When Br substituting for N in CuBC4N4 (P-43m) (1 in 16) is calculated with PET-OMat-S (machine-learned potential), the ΔE_sub is 3.34 eV.
When a lutetium dopant on a hafnium site (12-fold site) in a sheet of Hf1 S1 Te1 (1 in 12) is calculated with PBEsol, the computed energy gap between occupied and unoccupied states is 0.000 eV.
When a (1 0 1)-oriented surface of As1 F1 La1 Rh1 (#129) (7.3 Å film) is calculated with OFR2, the conduction band minimum below the vacuum level is 2.78 eV.
When Cd substituting for Al in NbRu2Al (Fm-3m) (1 in 8) is calculated with PBEsol, the ΔE_sub is 2.44 eV.
When Sc6BiO12 (R-3) is calculated with r2SCAN, the ΔEf is -3.16 eV per atom.
We ran GAM on Au6 Cs1 Fr1 Se4 (#12) and found that its electron effective mass is 0.48 mₑ.
When a gallium dopant on a zinc site (site 2 of 4) in S3 Se1 Zn4 (#26) (1 in 16) is calculated with PBEsol, the ΔE_sub is 1.50 eV.
We ran PBEsol+DMFT on Ge1 Mn1 Zr1 (#62) and found that its computed bandgap energy is 0.00 eV.
We ran r2SCAN+rVV10 on FeRh2Pt (P4/mmm) and found that its DOS within ~0.4 eV of EF is 0.709 states/eV per atom, its near-EF spin polarization is 8.69 % and its largest single-site spin moment (m_max) is 3.438 μ_B.
When Fe substituting for Co in YTi2Co2 (I4/mmm) (1 in 10) is calculated with rMS-RPBEl (remark: doubtful: it includes the strain energy of another functional's geometry), the ΔE_sub is 0.57 eV.
When Br6 K2 V1 (#225) is calculated with r2SCAN, the a-axis lattice constant is 10.32 Å, the D_calc is 3.681 g/cm3, the mean distance to the closest neighbouring atom is 2.740 Å and the shortest interatomic contact is 2.481 Å.
We ran PBEsol on Nb4GaSb2 (I4/mcm) and found that its elastic stiffness coefficient c33 is 305.8 GPa, its elastic stiffness coefficient c44 is 78.48 GPa, its polycrystalline Poisson's ratio ν (Hill average) is 0.253, its speed of sound (longitudinal, polycrystalline) is 5.345 km/s, its isotropic aggregate VS is 3.075 km/s and its Debye temperature derived from elastic moduli is 381.2 K.
We ran r2SCAN on a (001)-oriented slab of Nb1 Pt3 Rh1 (about 8 Å thick ({110} on the underlying tetragonal axes), with Ta for the outermost Nb) and found that its DOS within ~0.2 eV of EF is 0.749 states/eV per atom.
When Cu5 Sb1 (#12) is calculated with r2SCAN, the average volume per atom is 13.4 Å3/atom.
We ran PET-OMat-S (machine-learned potential) on a (1 0 1)-oriented surface of Au1 Ir1 Sn4 (#123) (3.8 Å film) and found that its surface energy σ is 0.54 J/m^2.
We ran HSE06 on SrAuZn11 (P-1) and found that its DOS within ~0.4 eV of EF is 0.275 states/eV per atom.